Simulation summary

- HCOOH* → CHOH* + O* on Rh(111) with 2.5 Me-amd per nm², 1.57 nm² cell, Me-amd: N,N'-dimethylacetamidinate: rev-vdW-DF2 (remark: this method missed its lab check on clean surfaces' barriers; the barrier may be too high, as the path starts above the reactants' lowest state; any barrier to entering the layer is left out) transition-state energy relative to the gas-phase reactant 0.17 eV
- H-terminated Ge(100)-(2×1) (one H per dimer atom), O atom (in HO3Ru; bonded to H and Ru, and to Ge of the surface) of reacted RuO4 (split into GeHO3Ru (with GeH from the slab, on Ge) and O (on Ge)), surface concentration Γ = 0.78 nm⁻²: PBEsol ΔSCF on r²SCAN+rVV10 geometries (remark: not checked against measurements; other products may be lower; less sure, as electrons probably drifted into a level that the hole pulls down) O 1s binding energy minus that of O bonded to Ru in gaseous RuO₄ -3.42 eV
- diamond cubic Si [Fd-3m], Al on Si's site next to N on Si's site, net spin 0 μB at charge 0 and 1 μB at charge -1: HISS (remark: one vibration describes it poorly; such barriers missed their lab check, and real ones can be far lower) E_b,n (classical, CC diagram, q = 0 before capture) 0.17 eV
- interstitial H near the amorphous SiO₂/β-Ga₂O₃(2̄01) interface, 1.6 Å inside a-SiO₂ from interface 2, coordinated by 1 O (q = +1) or 1 Ga (q = -1): DFT-HSE06 (remark: one site in one model; a metastable level; the H stays a proton, with its electrons on the stack's own atoms; this method missed its lab check; includes rebonding) vertical level above valence band of β-Ga2O3 (charge 0 to -1) 4.81 eV, ionic relaxation energy in charge state -1 after a vertical transition from charge state 0 2.86 eV, vertical level above valence band of β-Ga2O3 (charge -1 to 0) 0.74 eV, ionic relaxation energy in charge state 0 after a vertical transition from charge state -1 1.22 eV, configuration coordinate displacement ΔQ for the 0/-1 transition 10.7 amu^½ Å
- fluorinated α-phase Al₂O₃(0001) with 15.3 F per square nanometre, ligand transfer F* + GaCl3 → Cl* + GaFCl2, which hands Cl to a top Al atom (originally bonded to 3 O and 3 F), cell area 1.37 nm²: transition-state theory on r²SCAN+rVV10 (remark: this method missed its lab check on barriers; a surface atom is also pulled from its site; the products lie above the transition state) common logarithm of the reaction frequency per free site in s⁻¹ at 150 °C, gas supplied at 1 Torr -19.7, common logarithm of the reaction frequency per free site in s⁻¹ at 250 °C, gas supplied at 1 Torr -15.6, common logarithm of the reaction frequency per free site in s⁻¹ at 350 °C, gas supplied at 1 Torr -12.8, log10 of the first-order rate constant in s⁻¹ for reaction of the adsorbed reactant at 150 °C -12.5, log10 of the first-order rate constant in s⁻¹ for reaction of the adsorbed reactant at 250 °C -7.7, log10 of the first-order rate constant in s⁻¹ for reaction of the adsorbed reactant at 350 °C -4.5
- O vacancy next to 2 N incorporated in place of 2 O near the interface of an amorphous SiO₂ film on amorphous InGaZnO₄ in model 2, distance from interface 2 into the amorphous InGaZnO₄: 0.5 Å: HISS (remark: one site in one model; a metastable level in HSE06; involves a charge at which two N have bonded as N2 or its anion; a nearby site is lower; a lower state of another sort isn't counted; the defect moves or rebonds away from this site; includes a wider rearrangement of the stack; an unsure charge correction; the same calculation in HSE06 missed its lab check) (+4/+3) charge transition level above the VBM of amorphous InGaZnO₄ 1.85 eV
- cubic (zinc blende) Al₀.₇₅Sc₀.₂₅N with 4.17% cation substitution by Hf and 4.17% anion substitution by C, zero pressure, one Al₃₄Sc₁₂Hf₂C₂N₄₆ SQS: HSE06 on r²SCAN+rVV10 geometries (remark: not checked against measurements) ΔE vs. wurtzite (B4) 123.2 meV per formula unit
- a single Bi adatom on monolayer MoSe2, unreacted with the surface: rev-vdW-DF2 (remark: the same calculation in r2SCAN+rVV10 missed its lab check) energy required to remove the adatom from the surface to vacuum as a free atom 0.41 eV
- Ti(CH3)2Cp2 adsorbed on Si/Ti-terminated Ti5Si3(0001): detailed balance with unit sticking on optB88-vdW//rev-vdW-DF2 (remark: the same calculation in rev-vdW-DF2 missed its lab check on binding energies; the program warned about an electronic state) common logarithm of the desorption rate coefficient k_des in s⁻¹ at 200 °C -1.2, common logarithm of the desorption rate coefficient k_des in s⁻¹ at 300 °C 2.2, common logarithm of the desorption rate coefficient k_des in s⁻¹ at 400 °C 4.5
- supported Ni_5 cluster on bare TiC(100), no reaction with the surface: r²SCAN+rVV10 (remark: this method missed its lab check; the program warned about an electronic state) heaped or upright minus flat-lying energy difference -0.28 eV
- vacancy-compensated Ba-doped Pca2₁ HfO₂, Ba on 6.25% of cation sites and vacancies on 3.12% of O sites, lattice-matched to the polar phase's (001) plane under 0% biaxial strain, own minimum-energy orientation, cation disorder from a single Hf₃₀Ba₂O₆₂ SQS: r²SCAN+rVV10 (remark: not checked against measurements) energy above the polar Pca2_1 film 0.0 meV per formula unit
- ferroelectric orthorhombic (Pca2_1) ZrO₂ with 1.56% uncompensated oxygen vacancies (per O site), (001) film, 0% biaxial strain, Zr₃₂O₆₃ supercell, uniform polarization reversal via the tetragonal phase: DFT-r2SCAN (remark: not checked against measurements) ferroelectric switching barrier 41.2 meV per formula unit, energy of the polarization-reversed state with respect to the starting state, for a fixed dopant arrangement 0.0 meV per formula unit, P_sp (half the switching charge along c) 52.4 μC cm⁻²
- N₂H₄* → NH₂NH* + H* on Ir(211) already carrying 12.8 × 10¹⁴ F adatoms/cm², A = 1.09 nm²: r²SCAN+rVV10//rev-vdW-DF2 (remark: the same calculation in rev-vdW-DF2 missed its lab check on clean surfaces' barriers; any barrier to entering the layer is left out) transition-state energy relative to the gas-phase reactant -1.86 eV
- C [Fd-3m], Mg on C's site next to Sn on C's site, charge +2, spin 1, about C3v symmetry, nucleus: C with 3 C at 1.49 to 1.62 Å, 1 Mg at 1.87 Å and 1 Sn at 2.29 Å, 3.1 Å from the atom with the most spin, mean of 3 alike: r²SCAN on HSE06 geometries (remark: probably depends on the cell's size; in a test radical the isotropic part was over 25% off the all-electron value) A_iso(¹³C) 21.4 MHz, b(¹³C) (where A∥ = a + 2b) 9.34 MHz
- amorphous In-Ga-Zn oxide (In:Ga:Zn = 1:2:1), O atom (bonded to 1 In, 1 Ga and 1 Zn at 1.81 to 2.19 Å), defect-free, quenched sample 7: HSE06 on r²SCAN geometries (remark: such values missed their lab check; a learned potential made the glass) ¹⁷O QCC (C_Q) 5.40 MHz
- the reaction SiH2Cl2* → SiHCl2* + H* on Si-terminated tetragonal WSi2(112) precovered with 12.9 O per nm², 1.24 nm² cell: rev-vdW-DF2 (remark: this method missed its lab check on clean surfaces' barriers; the surface itself rearranges; the barrier may be too high, as the path starts above the reactants' lowest state; the layer rearranges into a higher form than its reference, and a lower one may exist; may include a further rebuilding of the surface) intrinsic activation energy of the surface step, from the adsorbed reactant 1.99 eV, E_TS − E(separately adsorbed products) 2.29 eV
- amorphous mixed oxide of indium, gallium and zinc in the atomic proportions 2:1:2, O atom (bonded to 3 In; 3.06 Å from the defect) at an O vacancy holding one H (charge -1; as H on metal; the missing O was bonded to 2 In and 1 Ga; nearest metals Ga at 1.6 Å, In at 1.6 Å, In at 2.8 Å, Ga at 3.2 Å and Zn at 3.5 Å): HSE06 on r²SCAN geometries (remark: such values missed their lab check; a learned potential made the glass; it may ionize in a larger cell; metals trap two of the electrons, and in HSE06 such forms are almost never as stable as charge +1) ¹⁷O QCC (C_Q) 4.93 MHz
- cubic Sc2O3 [Ia-3], vacancy of Sc next to interstitial H, charge -2, C1 symmetry, local vibrational mode: the 3rd highest of 3, a bend or wag of H across its bond to O: RPBE at r²SCAN's lattice harmonic vibrational frequency 770 cm^-1
- interstitial O in amorphous In-Ga oxide (In:Ga = 1:1), at a site where it rests at charge 0 as a peroxide ion, with O bonded to In at 2.26 Å, In at 2.31 Å, In at 2.41 Å, and O bonded to In at 2.16 Å, In at 2.30 Å: HISS (remark: a learned potential made the glass; not checked against measurements, and a related check on crystals missed; a single hole may be bound too weakly; one site in one model; a lower form of another sort isn't counted) (1-/0) charge transition level below the CBM 0.81 eV, (2-/1-) charge transition level below the CBM 2.13 eV, (1-/0) charge transition level above the VBM 2.75 eV, (2-/1-) charge transition level above the VBM 1.44 eV
- gaseous Sn(acac), name: (acetylacetonato)tin: binary-encounter-Bethe (BEB) theory on G0W0 levels//ωB97X-D3(BJ) (remark: not checked against measurements) electron energy at which the ionization cross section peaks 71 eV
- α-cristobalite SiO₂(101) surface with 4.9 single silanol groups per nm², band of the bend of OH bonded to Si (mixed with the Si-O stretch of OH bonded to Si; motion of the slab's own bonds; the lower in wavenumber of 2 such; one mode per cell) at the reacting site before the step O-SiMe3* + Sn(NMe2)4 → O-Sn(NMe2)3* + SiMe3(NMe2) (earlier: SiMe3(NMe2) binds at O-H and loses NMe2 as HNMe2), simulation cell of 1.6 nm²: r²SCAN+rVV10 (remark: such values missed their lab check in r2SCAN+rVV10) harmonic frequency 886 cm^-1
- B₄Nb₃ [#71]: r²SCAN + Boltzmann transport (remark: this method missed its lab check) electrical resistivity due to phonon scattering at 673 K, current along a 22.3 μΩ-cm, b-axis phonon-limited resistivity at 673 K 29.0 μΩ-cm, ρ_c(673 K), phonon-limited 31.7 μΩ-cm, phonon-limited electrical resistivity at 673 K, averaged over directions 27.0 μΩ-cm
- shorted metal-ferroelectric-metal structure of Pca2_1 Hf₀.₅Zr₀.₅O₂(001) with O-terminated RuO₂(100) as top and bottom electrodes, 8 cation planes thick, ordered alloy, rutile RuO2 strained to fit the film, abrupt single-domain model, polarization counted from cubic fluorite, with 1/2 O removed for each outermost cation at its top interface, polarized away from the top interface: PBEsol with a finer k-mesh on r²SCAN+rVV10 geometries (remark: not checked against measurements; an energy is sensitive to spin; the reference film became distorted at an interface; includes any change in the interface's reconstruction) uncorrected reaction energy for oxygen loss from the stoichiometric interface, referred to O₂ at 0 K 2.28 eV per O removed
- amorphous ternary oxide containing indium and gallium in a mole ratio of 2 to 1, O atom (bonded to 2 In and 1 Ga; 3.88 Å from the defect) at an O vacancy (charge 0; the missing O was bonded to 4 In; nearest metals In at 1.8 Å, In at 1.9 Å, In at 2.4 Å, In at 2.5 Å and Ga at 3.5 Å): LAK on r²SCAN geometries (remark: such values missed their lab check; a learned potential made the glass; the sign means little, as η is near 1) ¹⁷O QCC (C_Q) 3.81 MHz